At the B2GP-PLYP-D3(BJ)//ωB97X-D3(BJ) level, the gas-phase dissociative ionization e⁻ + YF → Y⁺ + F + 2 e⁻ (remark: not checked against measurements; a ground state's spin is unsure) shows a thermochemical threshold energy at 0 K of 13.05 eV.
At the rev-vdW-DF2 on r²SCAN+rVV10 geometries level, one Xe atom in organosilicate glass (SiCOH) with one methyl group to three Si (modelled as Si30C10O55H30) (at one cell's bottleneck, centred 1.43 Å from the nearest atom of the undisturbed glass, closest contact Xe to H 2.93 Å) (remark: not checked against measurements; the glass is a bond-switching model; the top is approximate, as no saddle converged) shows a barrier to permeation (highest point of the easiest path through the glass, relative to the free gas) of 0.24 eV and a barrier to diffusion (highest point of the easiest path through the glass, relative to the lowest site) of 0.46 eV.
According to optB88-vdW//rev-vdW-DF2, an adlayer of atomic O on Si-terminated NiSi2(111) (1.15 nm² cell) (remark: not checked against measurements; the surface itself rearranges; at best metastable in rev-vdW-DF2; may be far too high, as forms that rebuild the surface were set aside) has a mean formation energy per adsorbate (11.3 per nm², against O2(g)) of -3.18 eV and a mean formation energy per adsorbate (13.0 per nm², against O2(g)) of -2.73 eV.
At the HSE06 on r²SCAN+rVV10 geometries level, a substrate-free ZrO2 film 6 cation layers thick, cut parallel to the (110) plane of the tetragonal P42/nmc crystal (Miller indices based on a 3.6 × 3.6 × 5.2 Å unit cell, each surface carrying 1 extra O in peroxide form per 26 Å² cell) (remark: not checked against measurements; it may have no barrier to the lower form; only metastable; the k-mesh can miss a band edge) shows an ionisation energy (mean of both faces) of 8.16 eV, an electron affinity (mean of both faces) of 3.15 eV and a calculated band gap (counting any surface states) of 5.00 eV.
According to HSE06, a Ga dangling bond (backed by three As) with added H near the interface of HfO2 on GaAs(110) (distance into GaAs from interface 1: 0.9 Å (upper (110) face of GaAs, HfO2 overlayer)) (remark: one site in one model; a lower structure may be missing; not checked against measurements) has a binding energy (positive if bound) relative to interstitial H 6.4 Å into the GaAs (Fermi level at the VBM of GaAs) of 0.62 eV, a binding energy (positive if bound) relative to interstitial H 6.4 Å into the GaAs (Fermi level at mid-gap of GaAs) of 1.87 eV and a binding energy (positive if bound) relative to interstitial H 6.4 Å into the GaAs (Fermi level at the CBM of GaAs) of 1.72 eV.
At the RPBE//rev-vdW-DF2 level, the reaction SiCl2F2* → SiClF2* + Cl* on Si-terminated IrSi(011) (axes b < a < c) (remark: the reactant is unbound in this method, so this means little) shows an activation barrier from the adsorbed reactant of 0.98 eV.
At the CCSD(T)//ωB97X-D3(BJ) level, gaseous ReF6 (name: rhenium hexafluoride) (remark: not checked against measurements; a large triples correction) shows a vertical ionization energy of 11.22 eV, an adiabatic ionization energy of 11.07 eV and an anion vertical detachment energy of 4.96 eV.
At the PBE0-D3(BJ)//ωB97X-D3(BJ) level, the gas-phase dissociative ionization e⁻ + TaF5(NHMe2) → TaF5 + HNMe2⁺ + 2 e⁻ (remark: not checked against measurements) shows a thermochemical threshold energy at 0 K of 9.48 eV.
At the HSE06 level, C_i in 3R-molybdenum disulphide shows a distance from the C atom to its nearest neighbour, S (charge 0) of 1.63 Å.
At the B2GP-PLYP-D3(BJ)//ωB97X-D3(BJ) level, the gas-phase dissociative electron attachment e⁻ + aniline → C6H6N (SMILES [NH]c1ccccc1) + H⁻ (remark: not checked against measurements; spin-contaminated) shows a thermochemical threshold energy at 0 K of 3.48 eV.
At the r²SCAN+rVV10 level, ZrO2 (polar orthorhombic, Pca2_1) co-doped with La on 6.25% and Ge on 3.12% of cation sites, with charge-compensating vacancies on 1.56% of the O sublattice (at zero stress, one Zr29La2GeO63 SQS realization, spatially uniform switching, roles of polar and spacer layers exchanged) (remark: includes an atom's hop to another site) shows a mean travel of the anions relative to the cations of 0.458 Å and an effective charge of an anion over its travel of -1.98 e.
At the LDA level, the 8-formula-unit anatase TiO2 supercell with 1 Si substituted for Ti (pseudomorphic (001) layer, biaxial strain ε_∥ = 0%, P-42m, indexed on the ideal anatase cell with b ≥ a, one domain, constant-strain conditions at 0 K) (remark: the same calculation in r2SCAN+rVV10 missed its lab check) shows a mean static permittivity of 34.2, a static permittivity normal to the film of 23.8, a static permittivity along a of 39.4, a static permittivity along b of 39.4 and a static permittivity along c of 23.8.
According to ωB97M-V/SMD//B3LYP-D4, the second transition state in the aqueous cleavage of the Si-H bond of Si(SiH3)3-H (a cluster model of silicon) by HF2⁻ with NH4⁺ (3 further explicit waters, etchant at 1 mol/L, its parts already together, associative path; at this point: Si-H breaks and H transfer) has a Si-H Wiberg bond order (bond to the leaving group) of 0.27, an intrinsic atomic orbital charge on the central Si of 0.42 e and an intrinsic atomic orbital charge on the leaving H of -0.28 e.
According to a collision-limit estimate on CCSD(T)//PBE0-D3(BJ), the gas-phase reaction HfCl3(hmds) → HfCl3 + hmds (hmds: bis(trimethylsilyl)amido) (remark: not checked against measurements) has a log10 of an upper bound on the high-pressure rate constant in s⁻¹ (200 °C) of -33.1, a log10 of an upper bound on the high-pressure rate constant in s⁻¹ (300 °C) of -23.7 and a log10 of an upper bound on the high-pressure rate constant in s⁻¹ (400 °C) of -17.1.
According to PBE0-D3(BJ)//ωB97X-D3(BJ), the gas-phase silylation BCl3 + Si2Cl6 → BCl2SiCl3 + SiCl4 (remark: not checked against measurements) has a reaction enthalpy at 298 K of 3.8 kJ/mol.
At the r²SCAN+rVV10 level, a Cl atom (bonded to Hf; accepting 3 H bonds from O; one of 4 alike) of intact adsorbed HfCl4 on (0001) face of AlN with three quarters of its outermost aluminum atoms bound to OH and the remainder to H2O (coverage 1.00 × 10¹⁴ cm⁻²) (remark: the slab has an unscreened polarization field; the surface is metastable, as it has a lower form; at best metastable, as a reacted form is lower; a bond of the surface opens) shows a bond length Cl-Hf of 2.65 Å, a shortest hydrogen-bond length from H to its acceptor (accepted from O) of 2.10 Å and a height above the adsorbate-free surface's top heavy atom of 2.3 Å.
According to transition-state theory on optB88-vdW//r²SCAN+rVV10, the reaction HfCl4 → HfCl3* + Cl* at a full inhibitor layer of butanethiol (bound by BuSH + OH* → C4H9S* + H2O; 5.2 per nm²), less one molecule per cell, on amorphous InGaZnO4 with 6.9×10¹⁴ OH/cm² (lateral cell area 1.16 nm², under 10 Pa of gas) (remark: not checked against measurements; from a constrained structure, not a true saddle; one patch of a glass that a learned potential made; the slab has a lower form; the top may be a constrained point on the way into the layer; with estimated vibrations) has a log10 of the net rate per site in s⁻¹, ignoring competing reactions (150 °C) of 3.2, a log10 of the net rate per site in s⁻¹, ignoring competing reactions (250 °C) of 2.5 and a log10 of the net rate per site in s⁻¹, ignoring competing reactions (350 °C) of 1.1.
According to r²SCAN+rVV10, Au_2/Ge(100)-p(2×2), clean, asymmetric dimers (best structure from the search, no reaction with the substrate) (remark: this method missed its lab check; may include a change of the surface itself) has a binding energy per atom against isolated adatoms (positive if bound) of 0.09 eV, an energy to detach one atom as an isolated adatom of 0.18 eV, an energy per atom relative to the bulk metal of 0.59 eV and a binding energy per atom against free atoms (positive if bound) of 3.23 eV.
According to transition-state theory on r²SCAN+rVV10, a platinum adatom on aluminum (111) (remark: this method missed its lab check on barriers) has a rate per path of hopping in the easiest direction (25 °C) of 5.7e+10 s⁻¹ and a rate per path of hopping in the easiest direction (100 °C) of 1.2e+11 s⁻¹.
At the r²SCAN level, an O atom (bonded to 2 In and 2 Zn; 3.70 Å from the defect) at interstitial H (charge -1; as a hydroxyl; nearest metals Zn at 2.4 Å, Zn at 2.5 Å, Ga at 2.5 Å, Ga at 2.8 Å and In at 3.2 Å) in amorphous In-Ga-Zn-O (In:Ga:Zn = 1:1:4) (remark: not checked against measurements; a learned potential made the glass; it may ionize in a larger cell; metals trap two of the electrons, and in HSE06 such forms are almost never as stable as charge +1; includes a lasting rearrangement of the glass; without the cell's charged background, about 0.2 eV higher per unit of positive charge; with the core hole its sign may differ) shows an initial-state O 1s binding-energy shift (relative to its element's mean in the defect-free film) of 0.05 eV and an initial-state O 1s binding-energy shift (relative to the same atom without the defect) of -0.04 eV.
According to r²SCAN + T-matrix and Boltzmann transport, Ca on In's site in bixbyite In2O3 [Ia-3] (C2-symmetric In site, charge -1, no free-carrier scattering, 1e20 defects/cm³) (remark: this method missed its lab check on dopants that give free carriers; the defect's scattering is probably a little low) has a mean phonon-defect scattering rate from the force-constant change alone (0.5 THz) of 0.0044 ns⁻¹, a mean phonon-defect scattering rate from the force-constant change alone (1 THz) of 0.074 ns⁻¹, a mean phonon-defect scattering rate from the force-constant change alone (1.5 THz) of 0.45 ns⁻¹, a mean phonon-defect scattering rate from the force-constant change alone (2 THz) of 2.0 ns⁻¹, a mean phonon-defect scattering rate from the force-constant change alone (3 THz) of 11 ns⁻¹ and a mean phonon-defect scattering rate from the force-constant change alone (4 THz) of 15 ns⁻¹.
At the GGA-PBEsol level, the clean distorted cubic TaN(100) surface with an adsorbed Sb_6 cluster (best structure from the search, no reaction with the substrate) (remark: the same calculation in r2SCAN+rVV10 missed its lab check; a soft, vacancy-free slab, unlike the real crystal) shows a binding energy per atom against isolated adatoms (positive if bound) of 0.35 eV, a binding energy per atom against free atoms (positive if bound) of 3.60 eV, an energy to split into adsorbed clusters of 4 and 2 atoms of 0.12 eV and an energy to split into adsorbed clusters of 3 and 3 atoms of 0.34 eV.
According to r²SCAN, InGaZnO4 (R3m) with W on 11.1% of the In sites (1.4×10²¹ cm⁻³) (crystal with Ga and Zn in separate layers, periodic array of neutral dopants, at the undoped r2SCAN lattice, site symmetry m, no spin-orbit coupling) (remark: not checked against measurements; its carriers are neither clearly free nor bound) has a shift of the valence band edge on doping (aligned at the host's cores) of -0.002 eV, a spectral weight kept by the valence band edge of 99 %, a share of the valence band edge on W of 0.1 %, a spin splitting of the valence band edge (minority minus majority) of 0.002 eV, a shift of the conduction band edge on doping (aligned at the host's cores) of 0.030 eV and a spectral weight kept by the conduction band edge of 90 %.
At the DD-RSH-CAM level, Al_i in ordered Hf0.5Zr0.5O2 [P2_1] (ordered alloy) shows a distance from the Al atom to its nearest neighbour, O (charge +3) of 1.80 Å, a distance from the Al atom to its nearest neighbour, O (charge +2) of 1.82 Å, a distance from the Al atom to its nearest neighbour, O (charge 0) of 1.81 Å and a distance from the Al atom to its nearest neighbour, O (charge -1) of 1.82 Å.